According to r²SCAN+rVV10, polar orthorhombic (Pca21) ZrO2 with Ca on 3.12% of the cation sites and compensating vacancies on 1.56% of the O sites (clamped to the polar phase's (001) plane at 0% biaxial strain, in its own lowest orientation, one quasi-random Zr31CaO63 cell) has an ECN of Ca of 6.0, a mean Ca bond length of 2.300 Å, an ECN of Zr of 6.7, a mean Zr bond length of 2.143 Å, an ECN of O of 3.4 and a mean O bond length of 2.144 Å.